free-standing (101) slab of tetragonal (P42/nmc) HfO2 with 6 cation layers, indexed on a 3.6 × 3.6 × 5.2 Å cell, with 2 H2O taken up on each face, doped with 1 Al for Hf and 1 interstitial H per 45 Å² cell, dopants in the outermost cation layer at the face with the lower vacuum level before doping
functional: r²SCAN+rVV10
remark: not checked against measurements; the doped film is only metastable
mean Al ECoN: 4.9
average Al–ligand distance in the first coordination shell: 1.861 angstrom
average Bader effective charge of Al: 2.51 e
shortest aluminum–hydrogen distance: 2.41 angstrom
mean per-bond change in bond vector at large distances from the dopants: 0.15 angstrom